When adsorbed CHCNH2 on Co(0001) is calculated with RPBE//rev-vdW-DF2 (remark: the same calculation in rev-vdW-DF2 missed its lab check on binding energies), the harmonic free energy of adsorption at 10 Pa (200 °C) is -0.79 eV, the harmonic free energy of adsorption at 10 Pa (300 °C) is -0.52 eV and the harmonic free energy of adsorption at 10 Pa (400 °C) is -0.25 eV. We ran optB88-vdW//rev-vdW-DF2 on HCl adsorbed on the Mo/N-terminated (001) surface of β-Mo2N (remark: the same calculation in rev-vdW-DF2 missed its lab check on binding energies; some starts fell apart, so it may be short-lived) and found that its harmonic free energy of adsorption at 10 Pa (200 °C) is 0.51 eV, its harmonic free energy of adsorption at 10 Pa (300 °C) is 0.70 eV and its harmonic free energy of adsorption at 10 Pa (400 °C) is 0.89 eV. When CH2NH adsorbed on Al-terminated θ-CuAl2(001) is calculated with r²SCAN+rVV10//rev-vdW-DF2 (remark: the same calculation in rev-vdW-DF2 missed its lab check on binding energies), the harmonic free energy of adsorption at 10 Pa (200 °C) is -1.48 eV, the harmonic free energy of adsorption at 10 Pa (300 °C) is -1.21 eV and the harmonic free energy of adsorption at 10 Pa (400 °C) is -0.93 eV. We ran optB88-vdW//rev-vdW-DF2 on H2O(ads) on TiN(100) with N/Ti termination (remark: the same calculation in rev-vdW-DF2 missed its lab check on binding energies) and found that its harmonic free energy of adsorption at 10 Pa (200 °C) is 0.46 eV, its harmonic free energy of adsorption at 10 Pa (300 °C) is 0.67 eV and its harmonic free energy of adsorption at 10 Pa (400 °C) is 0.88 eV. When SiF2I2 surface species on a CoSi2(111) slab with silicon termination is calculated with rev-vdW-DF2 (remark: this method missed its lab check on binding energies), the harmonic free energy of adsorption at 10 Pa (200 °C) is 0.85 eV, the harmonic free energy of adsorption at 10 Pa (300 °C) is 1.11 eV and the harmonic free energy of adsorption at 10 Pa (400 °C) is 1.36 eV. When EtCpH on Rh(211) (EtCpH: 1-ethylcyclopentadiene) is calculated with RPBE//rev-vdW-DF2 (remark: the same calculation in rev-vdW-DF2 missed its lab check on binding energies), the harmonic free energy of adsorption at 10 Pa (200 °C) is 0.12 eV, the harmonic free energy of adsorption at 10 Pa (300 °C) is 0.41 eV and the harmonic free energy of adsorption at 10 Pa (400 °C) is 0.70 eV. When HCHO surface species on a Mo3Si(110) slab with silicon termination is calculated with rev-vdW-DF2 (remark: this method missed its lab check on binding energies), the harmonic free energy of adsorption at 10 Pa (200 °C) is -0.01 eV, the harmonic free energy of adsorption at 10 Pa (300 °C) is 0.25 eV and the harmonic free energy of adsorption at 10 Pa (400 °C) is 0.50 eV. We ran optB88-vdW//rev-vdW-DF2 on Si2Cl6 surface species on a Mo5Si3(110) slab with silicon termination (remark: the same calculation in rev-vdW-DF2 missed its lab check on binding energies) and found that its harmonic free energy of adsorption at 10 Pa (200 °C) is 0.61 eV, its harmonic free energy of adsorption at 10 Pa (300 °C) is 0.87 eV and its harmonic free energy of adsorption at 10 Pa (400 °C) is 1.12 eV. We ran RPBE//rev-vdW-DF2 on Al(CH3CH(CH2)CH3)F2 adsorbed on Al/Co-terminated CoAl(110) (remark: the same calculation in rev-vdW-DF2 missed its lab check on binding energies) and found that its harmonic free energy of adsorption at 10 Pa (200 °C) is 0.66 eV, its harmonic free energy of adsorption at 10 Pa (300 °C) is 0.95 eV and its harmonic free energy of adsorption at 10 Pa (400 °C) is 1.24 eV. We ran optB88-vdW//rev-vdW-DF2 on SiH3CH3 adsorbed on Mo(110) (remark: the same calculation in rev-vdW-DF2 missed its lab check on binding energies; some starts fell apart, so it may be short-lived) and found that its harmonic free energy of adsorption at 10 Pa (200 °C) is -0.70 eV, its harmonic free energy of adsorption at 10 Pa (300 °C) is -0.45 eV and its harmonic free energy of adsorption at 10 Pa (400 °C) is -0.20 eV. We ran optB88-vdW//rev-vdW-DF2 on cyclo[C(C(CH2)(CH3))CHCHC(CH3)CHCH] adsorbed on Ru(10-11) (remark: the same calculation in rev-vdW-DF2 missed its lab check on binding energies) and found that its harmonic free energy of adsorption at 10 Pa (200 °C) is -2.40 eV, its harmonic free energy of adsorption at 10 Pa (300 °C) is -2.07 eV and its harmonic free energy of adsorption at 10 Pa (400 °C) is -1.74 eV. We ran r²SCAN+rVV10//rev-vdW-DF2 on PH3 surface species on a RuAl(100) slab with aluminum termination (remark: the same calculation in rev-vdW-DF2 missed its lab check on binding energies) and found that its harmonic free energy of adsorption at 10 Pa (200 °C) is 0.39 eV, its harmonic free energy of adsorption at 10 Pa (300 °C) is 0.65 eV and its harmonic free energy of adsorption at 10 Pa (400 °C) is 0.90 eV. We ran optB88-vdW//rev-vdW-DF2 on adsorbed AlHCl2 on Cu(111) (remark: the same calculation in rev-vdW-DF2 missed its lab check on binding energies) and found that its harmonic free energy of adsorption at 10 Pa (200 °C) is -0.18 eV, its harmonic free energy of adsorption at 10 Pa (300 °C) is 0.06 eV and its harmonic free energy of adsorption at 10 Pa (400 °C) is 0.31 eV. When Hhfac adsorbed on Ir(211) (Hhfac: hexafluoroacetylacetone (enol)) is calculated with optB88-vdW//rev-vdW-DF2 (remark: the same calculation in rev-vdW-DF2 missed its lab check on binding energies), the harmonic free energy of adsorption at 10 Pa (200 °C) is -0.96 eV, the harmonic free energy of adsorption at 10 Pa (300 °C) is -0.66 eV and the harmonic free energy of adsorption at 10 Pa (400 °C) is -0.36 eV. We ran optB88-vdW//rev-vdW-DF2 on CH2C(NH2)NH2(ads) on NiSi(111) with Ni/Si termination (remark: the same calculation in rev-vdW-DF2 missed its lab check on binding energies) and found that its harmonic free energy of adsorption at 10 Pa (200 °C) is -0.77 eV, its harmonic free energy of adsorption at 10 Pa (300 °C) is -0.48 eV and its harmonic free energy of adsorption at 10 Pa (400 °C) is -0.20 eV. We ran optB88-vdW//rev-vdW-DF2 on Al(CH3)3 adsorbed on Al-terminated Al3Ta(110) (remark: the same calculation in rev-vdW-DF2 missed its lab check on binding energies; some starts fell apart, so it may be short-lived) and found that its harmonic free energy of adsorption at 10 Pa (200 °C) is 0.29 eV, its harmonic free energy of adsorption at 10 Pa (300 °C) is 0.57 eV and its harmonic free energy of adsorption at 10 Pa (400 °C) is 0.85 eV. We ran RPBE//rev-vdW-DF2 on the MoOCl4 adsorbate on a Mo/Si-terminated (110) slab of tetragonal MoSi2 (remark: the same calculation in rev-vdW-DF2 missed its lab check on binding energies) and found that its harmonic free energy of adsorption at 10 Pa (200 °C) is -1.65 eV, its harmonic free energy of adsorption at 10 Pa (300 °C) is -1.37 eV and its harmonic free energy of adsorption at 10 Pa (400 °C) is -1.09 eV. We ran rev-vdW-DF2 on Al(CH3CH(CH2)CH3)2(CH3CH(CH3)O) adsorbed on Al-terminated Al3Ti(110) (remark: this method missed its lab check on binding energies; some starts fell apart, so it may be short-lived) and found that its harmonic free energy of adsorption at 10 Pa (200 °C) is -0.52 eV, its harmonic free energy of adsorption at 10 Pa (300 °C) is -0.22 eV and its harmonic free energy of adsorption at 10 Pa (400 °C) is 0.08 eV. When Ti(C6H6)2 on Al-terminated γ-TiAl(110) is calculated with optB88-vdW//rev-vdW-DF2 (remark: the same calculation in rev-vdW-DF2 missed its lab check on binding energies), the harmonic free energy of adsorption at 10 Pa (200 °C) is 0.45 eV, the harmonic free energy of adsorption at 10 Pa (300 °C) is 0.70 eV and the harmonic free energy of adsorption at 10 Pa (400 °C) is 0.95 eV. When AlCl adsorbed on Al/Rh-terminated RhAl(110) is calculated with RPBE//rev-vdW-DF2 (remark: the same calculation in rev-vdW-DF2 missed its lab check on binding energies), the harmonic free energy of adsorption at 10 Pa (200 °C) is -1.49 eV, the harmonic free energy of adsorption at 10 Pa (300 °C) is -1.25 eV and the harmonic free energy of adsorption at 10 Pa (400 °C) is -1.02 eV. When adsorbed CH3Cl on W(110) is calculated with rev-vdW-DF2 (remark: this method missed its lab check on binding energies), the harmonic free energy of adsorption at 10 Pa (200 °C) is 0.43 eV, the harmonic free energy of adsorption at 10 Pa (300 °C) is 0.65 eV and the harmonic free energy of adsorption at 10 Pa (400 °C) is 0.86 eV. When CH4(ads) on Al3Sc(111) with Al/Sc termination is calculated with r²SCAN+rVV10//rev-vdW-DF2 (remark: the same calculation in rev-vdW-DF2 missed its lab check on binding energies), the harmonic free energy of adsorption at 10 Pa (200 °C) is 0.66 eV, the harmonic free energy of adsorption at 10 Pa (300 °C) is 0.83 eV and the harmonic free energy of adsorption at 10 Pa (400 °C) is 0.99 eV. We ran r²SCAN+rVV10//rev-vdW-DF2 on IrF3(ads) on IrAl(110) with Al/Ir termination (remark: the same calculation in rev-vdW-DF2 missed its lab check on binding energies) and found that its harmonic free energy of adsorption at 10 Pa (200 °C) is -4.03 eV, its harmonic free energy of adsorption at 10 Pa (300 °C) is -3.73 eV and its harmonic free energy of adsorption at 10 Pa (400 °C) is -3.44 eV. When CH3C(CH2)NC(CH3)NCCH2 on Ni-terminated δ-Ni2Si(100), indexed with b < a < c is calculated with optB88-vdW//rev-vdW-DF2 (remark: the same calculation in rev-vdW-DF2 missed its lab check on binding energies), the harmonic free energy of adsorption at 10 Pa (200 °C) is -1.71 eV, the harmonic free energy of adsorption at 10 Pa (300 °C) is -1.36 eV and the harmonic free energy of adsorption at 10 Pa (400 °C) is -1.00 eV.